{"formula": "GeO12SiSn2Zn4", "sg": "#146", "xc": "DFT (PBE)", "effective mass of electrons [m0]": 0.21}
{"formula": "(001) BFe surface", "sg": "#63", "case": "10.3 Å film", "xc": "r2SCAN meta-GGA", "net spin moment [μ_B/atom]": 0.95}
{"formula": "(11-20) hcp Ag surface", "case": "4.3 Å film", "xc": "DFT (PBE)", "remark": "doubtful: it includes the strain energy of another functional's geometry", "surface energy per unit area [J/m^2]": 0.87, "experiment": "Ag (Fm-3m): mean surface energy 1.14 J/m² (crystal-vapor)"}
{"formula": "ClLi", "case": "(10-10) film, about 14 Å thick, with F for the outermost Cl", "xc": "HSE06@PBE", "calculated band gap E_g [eV]": 6.99}